Formula  Space group  System  Method  Remark  Result
LaNiO6Br  P312, trigonal  lattice fixed to that of LaNiO6I  LDA+U  -  magnetic moment 0.2 μB/atom
Mg5Y3  I4/mmm, tetragonal  -  MACE-MPA-0 (machine-learned potential)  -  elastic constant C44 40.29 GPa; Poisson's ratio (Hill average) 0.257; longitudinal speed of sound in a polycrystal 4.923 km/s; transverse speed of sound in a polycrystal 2.814 km/s; elastic Debye temperature 313.6 K
LaYFe2CSi2  Cm, monoclinic  [010] axis strained uniaxially by -1.2%  SevenNet-0 (machine-learned potential)  -  volume 17 Å³/atom
La6GdSe8  Fm-3m  -3.6% biaxial strain in the (001) plane  BEEF-vdW  -  magnetic moment 0.4 μB/atom
CsGaTe2  Ama2  -  PET-OMAD-S (machine-learned potential)  -  formation energy -0.7 eV/atom
BaSr3Pb4Bi4S2  Amm2  on the lattice of BaSr3Ca4Bi4S2  DFT-r2SCAN  doubtful: the gap is so narrow that the bands may be crossed or inverted  calculated band gap 0.0 eV
Ba2Zn2Sn  C2/c, monoclinic  -  DFT-r2SCAN  -  lattice constant a 10.83 Å; lattice constant b 6.520 Å; lattice constant c 8.949 Å; density 5.677 g/cm³; mean distance to the nearest neighbour 2.992 Å; β of the conventional cell 103.9 °
Hf2TaGe2  P4/mbm, tetragonal  -  DFT-PBEsol  -  lowest optical phonon at the zone centre (negative if imaginary) 85.84 cm⁻¹
Ni2AuAgIn2  Amm2, orthorhombic  -  RPA@r²SCAN  -  formation energy -0.1 eV/atom
K4CdCl6  R-3c, rhombohedral  biaxially strained by +3% in the (0001) plane, cell otherwise fixed  DFT-r2SCAN  -  energy relative to the unstrained cell 5.419 meV/atom; mean in-plane stress, positive in tension 1.133 GPa
MgCdPbHgSe4  I-4, tetragonal  pressure: 6 GPa  DFT-HSE06  -  calculated band gap 1.7 eV
gamma-PbGe4O9  -  -  DFT-r2SCAN  -  shortest distance from Ge to its first shell of neighbours 1.738 Å; longest distance from Ge to its first shell of neighbours 1.927 Å
Na2SiSTe2  I4mm, tetragonal  -  PET-OMat-S (machine-learned potential)  -  lowest optical phonon at the zone centre (negative if imaginary) 10.97 cm⁻¹
Ba2ScBiO6  Fm-3m  -  MACE-MPA-0 (machine-learned potential)  without LO-TO splitting  highest zone-center phonon 688 cm-1
La4Ni6Au2SiGe7  I-42m, tetragonal  -1% biaxial strain parallel to (001)  DFT-HSE06  -  volume 18 Å³/atom
ZnPd2Ag  Fm-3m  -  DFT-r2SCAN  -  formation energy -0.3 eV/atom